First-principles data

Ta2Hf2C3N (Pmmm, orthorhombic) was studied in LDA (VWN), where its density of states within about 0.2 eV of the Fermi level equals 0.231 states/eV per atom.

Within GW (G0W0@HSE06), GeSi2 (P-3m1) (+0.5% biaxial strain in the (0001) plane) is found to have a computed band gap of 1.25 eV.